{"formula": "VCrBr₆", "case": "two-dimensional structure", "xc": "MS2", "magnetization M [Bohr magnetons per atom]": 0.62}
{"formula": "L12 Pt3Mn", "sg": "Pm-3m", "xc": "LDA", "magnetization M [Bohr magnetons per atom]": 1.06, "experiment": "saturation moment per atom 1.01 μB (Cu3Au type, 0 K, ordered state)"}
{"formula": "CdCl2-type nickelous iodide", "sg": "R3̄m", "case": "two-dimensional structure, number of layers: 1", "xc": "LDA", "remark": "not the ground state", "magnetization M [Bohr magnetons per atom]": 0.67}
{"formula": "thortveitite-type dimanganese diphosphate", "xc": "PBEsol+U", "remark": "not the ground state", "magnetization M [Bohr magnetons per atom]": 0.91}